DFT results

[DFT (PBEsol)] GeO8SiSn2 (space group Cmmm), uniaxial strain ε = -3% along [010]: d_max from Si to its first coordination shell = 1.838 angstrom, average transverse strain = 0.300 %
[DFT (PBE)] Ge7Si (space group Amm2): d_max from Si to its first coordination shell = 2.461 angstrom
[DFT (PBE)] GeO8Si2Sn (space group Cmm2), uniaxial strain ε = -1% along [100]: d_max from Si to its first coordination shell = 1.915 angstrom, average transverse strain = 0.123 %
[r2SCAN meta-GGA] HfSi8TiV2 (space group Cm), biaxially strained by -0.5% in the (001) plane: d_max from Si to its first coordination shell = 3.190 angstrom, out-of-plane strain normal to (001) = 0.357 %
[DFT-LDA] CeCo4Si4Y (space group C2/m), biaxially strained by +1% in the (001) plane: d_max from Si to its first coordination shell = 2.524 angstrom, out-of-plane strain normal to (001) = -0.750 %
[r2SCAN meta-GGA] CaFeSi2O6 (space group C2/c), -2.25% uniaxial strain along [001]: d_max from Si to its first coordination shell = 1.678 angstrom, average transverse strain = 0.697 %
[DFT (PBEsol)] WMoSi4 (space group P2), +1.5% biaxial strain in the (001) plane: d_max from Si to its first coordination shell = 2.727 angstrom, out-of-plane strain normal to (001) = -0.910 %
[DFT (PBEsol)] CGeSiSn (space group Pmn2_1), uniaxial strain ε = +3% along [100]: d_max from Si to its first coordination shell = 1.898 angstrom, average transverse strain = -0.968 %
[r2SCAN meta-GGA] Si4Ta5TiZr2 (space group Cmm2): d_max from Si to its first coordination shell = 2.713 angstrom
[DFT (PBEsol)] Ge5Si3 (space group Pm), biaxially strained by +1% in the (010) plane: d_max from Si to its first coordination shell = 2.447 angstrom, out-of-plane strain normal to (010) = -0.461 %
[DFT (PBE)] Lu2O7Si2 (space group C2/m), biaxially strained by +2% in the (001) plane: d_max from Si to its first coordination shell = 1.652 angstrom, out-of-plane strain normal to (001) = -2.119 %
[DFT (PBEsol)] Ge2HfSi2Ti (space group C2), biaxially strained by -1.2% in the (001) plane: d_max from Si to its first coordination shell = 3.305 angstrom, out-of-plane strain normal to (001) = 0.379 %
[DFT (PBEsol)] CoNi4Si10 (space group Immm), biaxially strained by +1.2% in the (001) plane: d_max from Si to its first coordination shell = 2.348 angstrom, out-of-plane strain normal to (001) = -0.912 %
[r2SCAN meta-GGA] Mo2Si8TaW (space group Pmmm), biaxially strained by +0.75% in the (100) plane: d_max from Si to its first coordination shell = 2.687 angstrom, out-of-plane strain normal to (100) = -0.536 %
[r2SCAN meta-GGA] Si4TiZr (space group Pmmn), biaxially strained by +1% in the (010) plane: d_max from Si to its first coordination shell = 2.832 angstrom, out-of-plane strain normal to (010) = -0.501 %
[DFT (PBEsol)] CoPtSi2Ti2 (space group P2_1/m), uniaxial strain ε = +1.2% along [100]: d_max from Si to its first coordination shell = 2.730 angstrom, average transverse strain = -0.339 %
[DFT (PBE)] PtPdSi2 (space group Pmc21), -0.75% uniaxial strain along [010]: d_max from Si to its first coordination shell = 2.857 angstrom, average transverse strain = 0.275 %
[r2SCAN meta-GGA] Ge5N8Si (space group Pm), biaxially strained by -1.5% in the (001) plane: d_max from Si to its first coordination shell = 1.762 angstrom, out-of-plane strain normal to (001) = 1.160 %
[DFT (PBEsol)] GeSi (space group Pm), uniaxial strain ε = -1% along [001]: d_max from Si to its first coordination shell = 2.415 angstrom, average transverse strain = 0.215 %
[DFT (PBE)] sinoite (N2OSi2), uniaxial strain ε = +2% along [010]: d_max from Si to its first coordination shell = 1.750 angstrom, average transverse strain = -0.356 %
[DFT (PBEsol)] C5Si3Ta3 (space group Cm), biaxially strained by +2% in the (001) plane: d_max from Si to its first coordination shell = 2.108 angstrom, out-of-plane strain normal to (001) = -1.039 %
[r2SCAN meta-GGA] SnSiGe2O8 (space group P-1), +1% biaxial strain in the (001) plane: d_max from Si to its first coordination shell = 1.838 angstrom, out-of-plane strain normal to (001) = -0.667 %
[DFT (PBE)] NiSi (space group Pmmn), uniaxial strain ε = +3.6% along [010]: d_max from Si to its first coordination shell = 2.693 angstrom, average transverse strain = -1.640 %
[DFT (PBEsol)] C2GeSi3 (space group Cm), at 9 gigapascals: d_max from Si to its first coordination shell = 2.416 angstrom, volumetric strain = -11.09 %